formula, space group, system, functional, result
ScTaB4, "Immm, orthorhombic", -, PBEsol, lowest zone-center optical phonon frequency (negative if imaginary) 255.8 cm-1; dimensionless electron–phonon coupling λel-ph 0.150; electronic mean free path at T = 300 K 32.51 nm
NaMgAsO4, "I-4, tetragonal", -, PBEsol, lowest zone-center optical phonon frequency (negative if imaginary) 143.3 cm-1; average ε∞ 2.482; n∞ (orientational average) 1.575; refractive index difference ne − no 0.013
Al4NAs3, "Pmm2, orthorhombic", -, PBEsol, lowest zone-center optical phonon frequency (negative if imaginary) 77.90 cm-1
MnAu5, "Cmmm, orthorhombic", -, r2SCAN, lowest zone-center optical phonon frequency (negative if imaginary) 55.90 cm-1
2H-tungsten(IV) telluride, -, +1.6% isotropic strain within the (0001) plane, r2SCAN+rVV10, lowest zone-center optical phonon frequency (negative if imaginary) 21.39 cm-1
MgZnTe2, "Pmc21, orthorhombic", -, PBEsol, lowest zone-center optical phonon frequency (negative if imaginary) 35.93 cm-1; average lattice thermal conductivity at 300 K 7.613 W/(m K); isotropic average of the lattice thermal conductivity tensor at 300 K in the absence of isotopic disorder 7.832 W/(m K)
Ba2SiF8, "C2/m, monoclinic", -, PBEsol, lowest zone-center optical phonon frequency (negative if imaginary) 59.31 cm-1; average ε∞ 2.192; n∞ (orientational average) 1.481
CuIrGeS4, "Imma, orthorhombic", -, r2SCAN, lowest zone-center optical phonon frequency (negative if imaginary) 97.63 cm-1; average lattice thermal conductivity at 300 K 12.73 W/(m K); isotropic average of the lattice thermal conductivity tensor at 300 K in the absence of isotopic disorder 12.90 W/(m K)
Mg2AlBiO6, R3, -, PBEsol, lowest zone-center optical phonon frequency (negative if imaginary) 192.4 cm-1; average ε∞ 4.816; n∞ (orientational average) 2.194; refractive index difference ne − no 0.041
Cu2GaAlSe4, "I-4, tetragonal", "[110], [001] shear strain component = +5.4%", PET-OMAD-S (machine-learned potential), lowest zone-center optical phonon frequency (negative if imaginary) 58.67 cm-1
Pb3SnSTe3, "R3m, rhombohedral", -2% strain applied along the [0001] axis, PBEsol, lowest zone-center optical phonon frequency (negative if imaginary) 34.51 cm-1
TaCr2, Fd-3m, -2% uniaxial strain along [111], r2SCAN, lowest zone-center optical phonon frequency (negative if imaginary) 154.5 cm-1
Rb2CaMgF6, "Fm-3m, cubic", at 3 GPa, HISS, lowest zone-center optical phonon frequency (negative if imaginary) 77.30 cm-1
ZrSiC2, P3m1, at 10 GPa, r2SCAN, lowest zone-center optical phonon frequency (negative if imaginary) 173.7 cm-1; average lattice thermal conductivity at 300 K 43.15 W/(m K); phonon thermal conductivity κph in the plane normal to c at 300 K 52.51 W/(m K); c-axis lattice thermal conductivity at 300 K 24.41 W/(m K); isotropic average of the lattice thermal conductivity tensor at 300 K in the absence of isotopic disorder 45.72 W/(m K)
lithium zinc orthophosphate, "I-4, tetragonal", "[100] axis strained by +1%, remaining dimensions unchanged", r2SCAN, lowest zone-center optical phonon frequency (negative if imaginary) 172.4 cm-1; average ε∞ 2.586; n∞ (orientational average) 1.608
GaAl2B2P5, "R3m, rhombohedral", -, PET-OMat-S (machine-learned potential), lowest zone-center optical phonon frequency (negative if imaginary) 70.39 cm-1